First-principles data

At the TPSS level, B20 CrSi shows a density of states within about 0.2 eV of the Fermi energy of 1.039 states/eV per atom. According to r2SCAN, intermetallic TiCoAgCu in P4mm (under 8 GPa pressure) has an a of 2.994 Å, a lattice parameter c of 5.853 Å, a ρ of 8.806 g/cm³, an avg. NN distance r_NN of 2.494 Å, a shortest Ti–X distance (X in the first shell) of 2.397 Å and a maximum distance from Ti to its first-shell neighbors of 3.026 Å. According to r2SCAN, Zn3SeTe2 in Cc has a volume per atom of 26.5 Å³/atom. According to PBEsol, the cadmium zinc telluride Cd2Zn5Te7 in R3m has a directional harmonic mean hole mass ⟨1/m_h*⟩⁻¹ of 0.227 mₑ, a VRH shear modulus G of 20.00 GPa, an aggregate Young's modulus Y (VRH) of 52.50 GPa, an elastic stiffness coefficient c11 of 73.90 GPa and an elastic stiffness coefficient c12 of 34.55 GPa. According to PBEsol, intermetallic TaMo6 in R-3m (under biaxial strain of +2% in the (0001) plane, other dimensions fixed) has a density of states within about 0.2 eV of the Fermi energy of 0.528 states/eV per atom, an elastic strain energy of 22.64 meV/atom and an average in-plane normal stress (+ tensile, − compressive) of 11.04 GPa. According to r2SCAN, intermetallic Ta5NbRu2 in I4/mmm has a volume per atom of 16.8 Å³/atom. At the HSE06 level, chalcopyrite AgAlTe2 (uniaxial strain ε = +0.8% along [110]) shows a theoretical E_g of 2.04 eV. Measurements on unstrained AgAlTe2 (chalcopyrite, I-42d) find a band gap of 2.27 eV (300 K). At the r2SCAN level, intermetallic Mo2CuAl9 in P312 shows a density of states within about 0.4 eV of the Fermi energy of 0.452 states/eV per atom. According to PBEsol, the lanthanum cobalt indium boride LaCo2In2B in P4/mmm has an elastic stiffness coefficient c13 of 81.98 GPa, an elastic stiffness coefficient c33 of 160.4 GPa, an elastic stiffness coefficient c44 of 82.81 GPa, a highest spin magnetic moment among all atomic sites of 0.660 μB, a Poisson's ratio (Hill) of 0.260 and an isotropic aggregate V_P of 5.022 km s⁻¹. At the AM05 level, intermetallic Pt3Pd2 in P-3m1 (using the Pt3Au2 cell parameters) shows a theoretical E_g of 0.00 eV. According to LDA, the ruthenium copper phosphide RuCuP in F-43m (using the RuPdP cell parameters) has a density of states within about 0.2 eV of the Fermi energy of 0.521 states/eV per atom and an average Fermi velocity of 5.946 10⁵ m/s. At the SevenNet-l3i5 (machine-learned potential) level, the calcium copper boride CaCu3B2 in P6/mmm shows a VRH shear modulus G of 57.81 GPa, an aggregate Young's modulus Y (VRH) of 154.9 GPa, an elastic stiffness coefficient c11 of 222.0 GPa, an elastic stiffness coefficient c12 of 97.74 GPa, an elastic stiffness coefficient c13 of 143.4 GPa and an elastic stiffness coefficient c33 of 258.0 GPa. According to r2SCAN, intermetallic Ta4Nb3 in P6/mmm (biaxially strained by -1.2% in the (0001) plane) has a theoretical E_g of 0.00 eV. At the r2SCAN-L level, the cadmium mercury sulfide CdHgS2 in I-42d (biaxially strained by +1% in the (100) plane) shows an elastic strain energy of 0.483 meV/atom and an average in-plane normal stress (+ tensile, − compressive) of 0.371 GPa. At the GW (G0W0@r2SCAN) level, Na4Be4AsP3 in I4mm (under 3 GPa pressure) shows a theoretical E_g of 2.53 eV. According to PBEsol, the zirconium tantalum silicide ZrTaSi in I4/mmm (+1.5% [001]/[100] shear strain) has a density of states within about 0.2 eV of the Fermi energy of 0.498 states/eV per atom, an elastic strain energy of 1.078 meV/atom and a τ of 1.302 GPa. According to MS2, Ga3Al2BAs6 in P3m1 has a theoretical minimum direct band gap of 0.442 eV. According to HSE06, Pt4Au in C2/m has a theoretical E_g of 0.00 eV. At the PBEsol level, the titanium zirconium nitride Ti2Zr2N3 in C2/m shows a formation enthalpy of -1.69 eV per atom. At the r2SCAN level, Mg3BN3 in P4/mmm (under 12 GPa pressure) shows an a of 2.994 Å, a lattice parameter c of 7.648 Å, a ρ of 3.046 g/cm³, an avg. NN distance r_NN of 1.718 Å, a shortest Mg–X distance (X in the first shell) of 1.973 Å and a maximum distance from Mg to its first-shell neighbors of 2.180 Å. Experiment gives Mg3BN3 (tetragonal, high-pressure phase) a density of 2.75 g/cm³. According to PET-OMat-S (machine-learned potential), intermetallic BaYCa2Pt in P4/mmm (remark: without LO-TO splitting) has a maximum zone-center phonon frequency (no LO-TO splitting) of 199 cm-1. According to PBEsol, intermetallic Y2Rh in Fm-3m has a lowest optical-branch frequency at the BZ center (negative for an imaginary mode) of 136.2 cm-1. According to PBEsol, Ge2BiSbSe5 in Cm has a volume per atom of 25.8 Å³/atom. At the AK13 level, SbAsV2O8 in P2 (remark: doubtful) shows a directional harmonic mean hole mass ⟨1/m_h*⟩⁻¹ of 2.181 mₑ.